| formula | symmetry | functional | result |
|---|---|---|---|
| MgAsS₃ | C2/m, #12 | r2SCAN+rVV10 | mean onsite force constant of the magnesium atoms 78 N/m; mean onsite force constant of the arsenic atoms 327 N/m; mean onsite force constant of the sulfur atoms 132 N/m |
| HoKRb₂F₆ | P2₁/c, #14 | DFT-r2SCAN | mean onsite force constant of the rubidium atoms 35 N/m; mean onsite force constant of the potassium atoms 58 N/m; mean onsite force constant of the holmium atoms 315 N/m; mean onsite force constant of the fluorine atoms 77 N/m |
| Cu6GeNbS8 | P63mc | DFT-r2SCAN | mean onsite force constant of the copper atoms 79 N/m; mean onsite force constant of the germanium atoms 198 N/m; mean onsite force constant of the niobium atoms 409 N/m; mean onsite force constant of the sulfur atoms 153 N/m |
| TiCuF₆ | P1̄, #2 | DFT-r2SCAN | mean onsite force constant of the copper atoms 220 N/m; mean onsite force constant of the titanium atoms 471 N/m; mean onsite force constant of the fluorine atoms 133 N/m |